compound, system, method, remark, result
OH-terminated amorphous SiO2 (4.1 OH nm⁻²), "band of the C-C stretch of CH3 bonded to C (mixed with the wag of CH2 bonded to C and Si; one mode per cell) at the reacting site after the step O-H* + Si(nPr)Cl3 → O-Si(nPr)Cl2* + HCl, cell area 1.5 nm²", DFT (PBEsol), "not checked against measurements; one small patch, and a learned potential made the glass; the product may have lower forms", "infrared intensity I_⊥ (per cell, field perpendicular to the surface plane) 0.3 km/mol"
OH-terminated amorphous Al2O3 (7.2 OH nm⁻²), "band of the antisymmetric deformation of CH3 bonded to Si (6 modes per cell) at the reacting site after the step O-H* + SiMe3(NMe2) → O-SiMe3* + HNMe2, cell area 1.1 nm²", DFT (PBEsol), "not checked against measurements; one small patch, and a learned potential made the glass; the product may have lower forms", "infrared intensity I_⊥ (per cell, field perpendicular to the surface plane) 3.7 km/mol"
"hydroxylated monoclinic HfO2(-111), with 2.3 terminal OH and 2.3 bridging OH per nm²", "band of the bend of OH bonded to two Hf (the 2nd highest in wavenumber of 5 such; 2 modes per cell) at the reacting site after the step O-H* + HfI4 → O-HfI3* + HI, 1.3 nm² cell", DFT (PBEsol), not checked against measurements; the product may have lower forms, "infrared intensity I_⊥ (per cell, field perpendicular to the surface plane) 34 km/mol"
Si(100)-2×1 saturated with one NH2 and one H per dimer (NH2 groups aligned on one side of the row), "band of the wag of NH2 bonded to Si (mixed with the Si-N stretch of NH2 bonded to Si; 4 modes per cell) at the reacting site before the step N-H* + HfCl4 → N-HfCl3* + HCl, cell area 1.2 nm²", rev-vdW-DF2, not checked against measurements, "infrared intensity I_⊥ (per cell, field perpendicular to the surface plane) 200 km/mol"
β-Si3N4(0001) surface terminated with 6.0 NH2 and 6.0 NH per nm², "band of the rock of NH2 bonded to Si (3 modes per cell) at the reacting site before the step N-H* + HfCp(NMe2)3 → N-Hf(C5H5)(NMe2)2* + HNMe2, cell area 1.5 nm²", r2SCAN+rVV10, not checked against measurements, "infrared intensity I_⊥ (per cell, field perpendicular to the surface plane) 5.1 km/mol"
clean Si0.5Ge0.5(001)-2×1, "band of the bend of SiH bonded to Ge and two Si (2 modes per cell) at the reacting site after the step AsH3(g) → AsH2* + H* (at the two atoms of one dimer (bare Si and bare Si)), cell area 2.5 nm²", r2SCAN+rVV10, "not checked against measurements; this method's intensities are noisy on Si and Ge, and weak ones by twofold or more; the product may have lower forms", "infrared intensity I_⊥ (per cell, field perpendicular to the surface plane) 0.3 km/mol"
otherwise hydrogen-terminated Ge(110) surface, "band of the Si-H stretch of SiH3 bonded to Si (2 modes per cell) at the reacting site after the step Si2H6(g) → Si2H5* + H* (at two bonded surface atoms (bare Ge and bare Ge)), cell area 1.4 nm²", r2SCAN+rVV10, "not checked against measurements; this method's intensities are noisy on Si and Ge, and weak ones by twofold or more; the product may have lower forms", "infrared intensity I_⊥ (per cell, field perpendicular to the surface plane) 56 km/mol"
AlN(10-10) fully covered with Al–NH2 and N–H groups (one adsorbate per top-layer Al or N), "band of the C-H stretch of CH3 bonded to N (the highest in wavenumber of 3 such; one mode per cell) at the reacting site after the step N-H* + Hf(NEtMe)4 → N-Hf(NEtMe)3* + HNEtMe, cell area 0.9 nm²", DFT (PBEsol), "not checked against measurements; the product may have lower forms; rough, from few k-points", IR intensity per cell summed over both in-plane directions 4.5 km/mol
"a-Si2N2O with 1.7 NH2, 3.4 OH and 3.4 NH surface sites per nm²", "band of the Si-O stretch of OH bonded to Si (the lower in wavenumber of 2 such; 2 modes per cell), cell area 1.2 nm²", rev-vdW-DF2, "not checked against measurements; one small patch, and a learned potential made the glass", "infrared intensity I_⊥ (per cell, field perpendicular to the surface plane) 0.9 km/mol"
GaAs(110) fully covered with Ga–OH and As–H groups (one adsorbate per top-layer Ga or As), "band of the bend of OH bonded to Ga (6 modes per cell), cell area 1.4 nm²", DFT (PBEsol), not checked against measurements, "infrared intensity I_⊥ (per cell, field perpendicular to the surface plane) 120 km/mol"
hydroxylated bixbyite In2O3(111) surface with 3.4 bridging OH/nm², "band of the skeletal bend at Si bonded to three C and O (mixed with the skeletal bend at In bonded to six O; antisymmetric In-O stretch of O bonded to two In and Si; the higher in wavenumber of 2 such; one mode per cell) at the reacting site after the step O-H* + SiMe3(NMe2) → O-SiMe3* + HNMe2, cell area 1.8 nm²", DFT (PBEsol), "not checked against measurements; the product may have lower forms; less sure, as it couples to atoms that were held", "infrared intensity I_⊥ (per cell, field perpendicular to the surface plane) 0.4 km/mol"
otherwise hydrogen-terminated 4H-SiC(0001) surface, "band of the bend of SiH bonded to three C (2 modes per cell) at the reacting site before the step Cl* + H* → HCl(g) (at two neighbouring top atoms (Si-Cl and Si-H)), cell area 1.0 nm²", rev-vdW-DF2, "not checked against measurements; less sure, as it couples to atoms that were held", "infrared intensity I_⊥ (per cell, field perpendicular to the surface plane) 0.0 km/mol"